Simulation summary

Crystal; Symmetry; Case; Functional; Remark; Effective mass of electrons [m₀]
orthorhombic ZnCdTa2O7; Imma; -; PBEsol; -; 0.30
Hf2N2O; C2/c; -3% biaxial strain in the (001) plane, other dimensions held; PBEsol; -; 0.61
rhombohedral Al2CS; R3m; -3.6% biaxial strain in the (0001) plane; PBE; -; 0.32
trigonal Zn3S2Se; P3m1; +3% biaxial strain in the (0001) plane; PBE; -; 0.13
monoclinic zirconium titanate (ZrTiO4); Pc; on the lattice of HfZrO4; PBEsol; doubtful; 1.62
cubic InAg3Li4S4; P-43m; -; MS2; -; 0.69
tetragonal Pb3HfSn2O9; P4/mmm; -; PBE; -; 0.32
Mg3Sn2O5; I4/mmm; -; PBEsol; -; 0.28
tetragonal Rb3K3Cu2O2; P-4m2; -; PBE+U; doubtful: the gap is so narrow that the bands may be inverted; 0.33
wurtzite boron nitride; -; +3% uniaxial strain along [0001]; PBEsol+D3(BJ); -; 0.41
tetragonal PbSrZr2O6; P4/mmm; -; BLYP; doubtful; 0.88
orthorhombic KAuS5; Ibam; -; PBE; doubtful: the differences between the cells may be largely numerical noise or rounding; 0.93
MgZn7O8; Pm; +1.6% uniaxial strain along [010], other dimensions held; LDA; -; 0.17
Al2InGaO6; R3; at 6 GPa; PBEsol; -; 0.30
tetragonal Ba2HfZrO6; P4/mmm; -; r2SCAN; -; 0.51
InGaAl2S6; R3; -; PBEsol; -; 0.15
KRbY2Cd2As4; Cm; +1.5% biaxial strain in the (001) plane; PBE; -; 0.35
rhombohedral CsLiTaNbO6; R3m; -; PBEsol; -; 1.03
monoclinic InGa3Al2N6; Cm; +1.5% biaxial strain in the (001) plane; LDA; -; 0.21
trigonal Ga3Al3P5As; P3m1; -; revPBE; -; 0.33
trigonal SnMoTeO8; P3m1; -; PBE; -; 0.50
Sr2SnS4; Ama2; -2% uniaxial strain along [100]; GLLB-SC; -; 0.61
tetragonal NaCa2Nb3O10; P4/mmm; -; PBE; -; 0.47
zinc-blende SiGe; -; -; rev-vdW-DF2; -; 0.27